C$_2$H$_6$ adsorbed on GaN(0001) with OH on 3/4 of the top Ga atoms and H$_2$O on the remaining 1/4 (adsorbed as the whole molecule, 0.95 per square nanometre) was studied in HSE06-D3//r²SCAN+rVV10 (remark: not checked against measurements; the slab has an unscreened polarization field; the surface is metastable, as it has a lower form), where its ΔE$_{ads}$ (negative means binding) equals -0.23 eV. Within DD-PBE0 on HSE06 geometries, Co replacing Zr in monoclinic zirconium dioxide in P2$_1$/c (charge -2, spin 3/2, about C1 symmetry, nucleus: Zr with 7 O at 1.97 to 2.34 Å, 3.85 Å from the atom with the most spin) (remark: hardly checked against measurements for such a metal; the isotropic part lacks core polarization) is found to have a ⁹¹Zr anisotropic hyperfine coupling constant b (A∥ = a + 2b) of -0.26 MHz. CH$_3$* → CH$_2$* + H* on the Mo/Si-terminated (110) surface of tetragonal MoSi$_2$ was studied in harmonic transition-state theory on rev-vdW-DF2 (remark: this method missed its lab check on barriers), where its log₁₀ of the forward rate constant k$_f$ (s⁻¹) at 200 °C equals 8.9, its log₁₀ of the forward rate constant k$_f$ (s⁻¹) at 300 °C equals 9.7, its log₁₀ of the forward rate constant k$_f$ (s⁻¹) at 400 °C equals 10.2 and its log10(k$_{rev}$/s⁻¹) at 300 °C, per site at unit coverages equals 7.5. Within RPBE//rev-vdW-DF2, Ir(Me-amd)(CO)2 adsorbed on Ir(111) precovered with 5.6 CO per nm² (1.61 nm² cell, Me-amd: N,N'-dimethylacetamidinate) (remark: the same calculation in rev-vdW-DF2 missed its lab check on clean surfaces) is found to have a binding energy to the surface (negative if bound) of 0.65 eV and a ΔΔE_ads vs. clean surface (positive = weaker binding) of 2.11 eV. A Si atom (bonded to H and 3 C) of intact adsorbed SiHMe3 on fluorinated monoclinic HfO$_2$(-111) with a surface F density of 18.3 × 10¹⁴ cm⁻² (at a coverage of 0.76/nm²) was studied in HSE06 ΔSCF on r²SCAN+rVV10 geometries (remark: not checked against measurements; the surface is metastable, as it has a lower form; a bond of the surface opens), where its core-level Si 2p3/2 binding-energy shift (relative to Si bonded to H and 3 C in gaseous SiHMe3) equals 0.49 eV. The reaction O-H* + InMe2Cl → O-InMeCl* + CH4 (first ligand exchange) on hydroxylated bixbyite In$_2$O$_3$(111) with 3.4×10¹⁴ cm⁻² bridging OH groups (1.78 nm² surface cell) was studied in rev-vdW-DF2//r²SCAN+rVV10 (remark: not checked against measurements), where its reactant adsorption energy (negative if bound) equals -1.75 eV, its reaction energy from separated reactants to separated products equals -1.95 eV, its energy of the adsorbed products relative to the separated reactants, before desorption equals -2.03 eV and its energy required to desorb the gaseous product equals 0.08 eV. Within RPBE//rev-vdW-DF2, the reaction OH* → H* + O* on Si-terminated tetragonal WSi2(112) precovered with 14.5 O per nm² (1.24 nm² cell) (remark: not checked against measurements; the surface itself rearranges; the layer rearranges into a higher form than its reference, and a lower one may exist; the layer rearranges into a lower form than its reference; the layer has a lower arrangement that the search missed; may include a further rebuilding of the surface) is found to have a reaction energy for separately adsorbed reactants and products of 0.15 eV. Within RPBE, diffusion of the interstitial N along the coincidence interface of tetragonal MoSi2(110) with Ru(0001) (7:19 surface unit cells, twist angle 4.2°, in-plane strain in Ru of 1.6% and 1.3%) (remark: the same calculation in r2SCAN missed its lab check; an idealized interface) is found to have a migration energy along [-111] of 1.52 eV, a migration barrier in the plane, perpendicular to [-111] of 1.52 eV, a minimum migration barrier over directions, relative to the bulk value of 0.65 eV and a migration barrier in the easiest direction minus the bulk's, plus the segregation energy of -1.54 eV. CH adsorbed on Si-terminated Mo3Si(110) precovered with 17.7 Si per nm² (1.35 nm² cell) was studied in rev-vdW-DF2 (remark: this method missed its lab check on clean surfaces; the surface itself rearranges; an adsorbed state may be short-lived; the search may have missed a lower arrangement of the layer), where its reaction energy of formation from gaseous CH$_4$ and gaseous H$_2$ equals 0.94 eV and its ΔΔE_ads vs. clean surface (positive = weaker binding) equals -0.35 eV. Within rev-vdW-DF2, substitutional Ni on the Ti site 1.3 Å below the Si-terminated C49-TiSi$_2$(021) surface (setting a < c < b, Ni not retained on the lattice site) (remark: the real surface would probably be partly covered by its own adatoms) is found to have a perpendicular height of nickel measured from the outermost atoms of the clean surface of -0.56 Å, a distance of Ni from the ideal lattice position of 1.07 Å, a distance from the nickel atom to its nearest silicon neighbor of 2.26 Å, a Bader charge on Ni of -0.38 e and a maximum host-atom displacement Δr$_{max}$ of 1.00 Å. An In atom (bonded to 6 O; 3.71 Å from the defect) at interstitial H (charge -1; as H on metal; nearest metals Zn at 1.7 Å, In at 1.9 Å, Zn at 2.9 Å, Zn at 3.3 Å and Zn at 3.4 Å) in non-crystalline In-Zn oxide of metal composition In:Zn = 1:1 was studied in LAK on r²SCAN geometries (remark: such values missed their lab check, which had only other elements; a learned potential made the glass; usually not the lowest form at this charge; includes a lasting rearrangement of the glass), where its QCC C_Q for In-115 equals 71 MHz. gaseous IrH2Cl (name: chlorodihydridoiridium) was studied in binary-encounter-Bethe (BEB) theory on G0W0 levels//ωB97X-D3(BJ) (remark: not checked against measurements), where its total electron-impact ionization cross section at 10 eV equals 0.192 Å², its total electron-impact ionization cross section at 12 eV equals 0.893 Å², its total electron-impact ionization cross section at 15 eV equals 2.59 Å², its total electron-impact ionization cross section at 20 eV equals 5.43 Å², its total electron-impact ionization cross section at 30 eV equals 8.84 Å² and its total electron-impact ionization cross section at 50 eV equals 11.2 Å². Ar$_\text{i}$ diffusion in platinum in Fm-3m (in its equilibrium configuration Ar kicks out a host Pt atom and occupies its site) was studied in RPBE on rescaled r²SCAN geometries (remark: not checked against measurements; run without spin, though r2SCAN would give the crystal moments; the small cell strains the interstitial, raising its energy; the small cell strains the saddle, raising its energy; the barrier differs much at the rougher settings that chose the path; reaching this path from the most stable site may cost more), where its classical energy barrier to three-dimensional migration (no ZPE) equals 0.91 eV and its ZPE-corrected 3D migration barrier (ZPE from r2SCAN) equals 0.90 eV. the decomposition of adsorbed Ni(CH$_3$NC(CH$_3$)NCH$_2$) to an adsorbed Ni atom and adsorbed CH$_3$NC(CH$_3$)NCH$_2$ on the Al-terminated (10-11) surface of Ni$_2$Al$_3$ was studied in harmonic transition-state theory on optB88-vdW//rev-vdW-DF2 (remark: the same calculation in rev-vdW-DF2 missed its lab check on barriers; the saddle has no imaginary mode on a rigid slab), where its log₁₀ of the forward rate constant k$_f$ (s⁻¹) at 200 °C equals 5.5, its log₁₀ of the forward rate constant k$_f$ (s⁻¹) at 300 °C equals 6.7 and its log₁₀ of the forward rate constant k$_f$ (s⁻¹) at 400 °C equals 7.6. Within r2SCAN, AlP (F-43m) with Mg replacing 1.56% of the Al atoms (3.8×10²⁰ cm⁻³) (non-SOC calculation, ordered array of neutral impurities, host at its undoped r2SCAN lattice constants) (remark: not checked against measurements) is found to have an E$_{VBM}$ − E$_F$ of 0.071 eV and a depth of the Fermi level below the CBM of 1.963 eV. Within TASK, a silicon vacancy (V_Si) in the vicinity of the Si(001)-Si$_3$N$_4$ interface (d = 1.2 Å into Si from interface 1, site coordinated by 2 N and 2 Si atoms) (remark: one site in one model; the defect moves or rebonds away from this site; includes a wider rearrangement of the stack; its rebonding leaves an atom further out short of a bond; the same calculation in HSE06 missed its lab check) is found to have a spacing of the (q/q−1) and (q+1/q) charge transition levels, U_eff = ε(q/q−1) − ε(q+1/q), at q = -1 of 0.67 eV.